Calculated properties

LDA gives layered hexagonal AlN co-doped with 25 cat% Be and 25 cat% Sn, held flat (zero stress, one Al₂₄Be₁₂Sn₁₂N₄₈ special quasirandom structure (SQS)) (remark: not checked against measurements) a lattice constant a of 3.248 Å and a lattice constant c of 4.541 Å.

harmonic transition-state theory on RPBE//rev-vdW-DF2 predicts that the reaction Rh(EtCp)(chd)* → Rh(cyclo[CH2CHCHCHCHCH])(EtCp)* + H* on Rh(111) (chd: 1,3-cyclohexadiene) (remark: an adsorbate's ring lies on the surface, and has nearly left its metal) has a log10 of the backward rate constant in s⁻¹ (300 °C, per site at unit coverages) of 0.2.